Simulation summary

transition-state theory on rev-vdW-DF2//r²SCAN+rVV10 predicts that the reaction Ru(tmm)(CO)3 → Ru(tmm)(CO)2* + CO (Ru(tmm)(CO)3 = tricarbonyl(trimethylenemethane)ruthenium) at a full inhibitor layer of octylphosphonic acid (bound by OctPO3H2 + OH* → PC8H18O3* + H2O; 0.7 per nm²) on methylated amorphous SiO2 (a model of SiOCH), with 2.8 Si-CH3 and 1.4 OH per nm² (1.45 nm² cell, gas at 10 Pa) (remark: not checked against measurements; a spectator ligand has slipped on or left its metal; from a constrained structure, not a true saddle; one patch of a glass that a learned potential made; the constraint may raise the top; the slab may have a lower form; the true top may be higher; with estimated vibrations) has a log10 of the rate constant of the reaction from the adsorbed state in s⁻¹ (250 °C) of -11.2.